Formula	System	Method	Remark	N 1s core-level binding energy (CLBE, from the surface's pre-adsorption vacuum level, aligned to one measured peak) [eV]	XPS chemical shift of N 1s from the substrate component [eV]
bare β-Si3N4(0001)	N atom (bonded to H, C and Si, and to Si of the surface; donating an H bond to N; N-C 1.51 Å, N-Si 2.17 Å, N-surface Si 1.74 Å) of intact adsorbed SiH2(NHtBu)2, coverage 0.67 per nm²	HSE06 ΔSCF on r²SCAN+rVV10 geometries	its lab check passed, but had no case like this; the surface is metastable, as it has a lower form; partly dissociated, with a bond stretched by over 18%; at best metastable, as a reacted form is lower	403.90	1.24